DFT results

| compound | symmetry | functional | result | experiment |
|---|---|---|---|---|
| Bi2O3 | Pnma | DFT-PBE | crystal density 9.22 g/cm³; decomposition energy ΔE_d (compound minus competing phases) 48 meV per atom; cohesive energy E_c 4.03 eV per atom | Bi2O3 (P21/c): cohesive energy 1735.6 kJ/mol (298 K, enthalpy of atomisation at 298.15 K); Bi2O3 (α (bismite), P21/c): density 9.371 g/cm³ (298 K, X-ray density) |
| rhombohedral FeCl3 | R-3c | r²SCAN+U+rVV10 | crystal density 3.19 g/cm³ | FeCl3 (molysite, R-3): density 2.9 g/cm³ (measured specific gravity) |
| La2YBC3 | P4/mmm | DFT-r2SCAN | crystal density 5.64 g/cm³; decomposition energy ΔE_d (compound minus competing phases) 38 meV per atom; cohesive energy E_c 6.27 eV per atom; density of states at the Fermi energy 0.13 per eV per atom | - |
| hexagonal CeOBr2 | P6_3/mmc | r²SCAN+rVV10 | crystal density 5.59 g/cm³; decomposition energy ΔE_d (compound minus competing phases) -17 meV per atom; cohesive energy E_c 5.07 eV per atom | - |
| rhombohedral Li2CaNi9 | R-3m | DFT-r2SCAN | crystal density 6.29 g/cm³; cohesive energy E_c 3.94 eV per atom; density of states at the Fermi energy 0.757 per eV per atom | - |
| triclinic (PHF2)(HPOF2) | P-1 | r²SCAN+rVV10 | crystal density 2.10 g/cm³; decomposition energy ΔE_d (compound minus competing phases) 122 meV per atom; cohesive energy E_c 3.81 eV per atom | - |
| monoclinic Na11Pt2Au7 | Cm | DFT-r2SCAN | crystal density 8.05 g/cm³; cohesive energy E_c 2.67 eV per atom; density of states at the Fermi energy 0.254 per eV per atom | - |
| trigonal TiRu3Sn2 | P-3m1 | DFT-r2SCAN | crystal density 10.40 g/cm³; cohesive energy E_c 5.46 eV per atom | - |
| monoclinic GeAs2O4F2 | C2/c | DFT-PBE | crystal density 3.04 g/cm³; cohesive energy E_c 4.35 eV per atom | - |
| rhombohedral Li14Sr2Ga3 | R32 | DFT-PBEsol | crystal density 2.05 g/cm³; density of states at the Fermi energy 0.48 per eV per atom | - |
| trigonal LaBi3O6 | P31c | DFT-PBE | crystal density 8.68 g/cm³; decomposition energy ΔE_d (compound minus competing phases) 117 meV per atom; cohesive energy E_c 4.70 eV per atom | - |
| rhombohedral AgBiP2Se6 | R-3 | DFT-r2SCAN | crystal density 5.13 g/cm³; decomposition energy ΔE_d (compound minus competing phases) -18 meV per atom; cohesive energy E_c 2.95 eV per atom | - |
| triclinic CaNbO3 | P-1 | DFT-r2SCAN | crystal density 4.61 g/cm³; decomposition energy ΔE_d (compound minus competing phases) 98 meV per atom; cohesive energy E_c 6.43 eV per atom | - |
| Tl2TiOBr4 | P4mm | r²SCAN+rVV10 | crystal density 5.74 g/cm³; decomposition energy ΔE_d (compound minus competing phases) 52 meV per atom; cohesive energy E_c 3.80 eV per atom | - |
| monoclinic KCr2Si2O8 | Cm | DFT-r2SCAN | crystal density 4.23 g/cm³; cohesive energy E_c 5.62 eV per atom | - |
| orthorhombic ZrFeSi | Pnma | DFT-PBE | crystal density 6.51 g/cm³; decomposition energy ΔE_d (compound minus competing phases) -35 meV per atom; cohesive energy E_c 5.99 eV per atom; density of states at the Fermi energy 0.44 per eV per atom | - |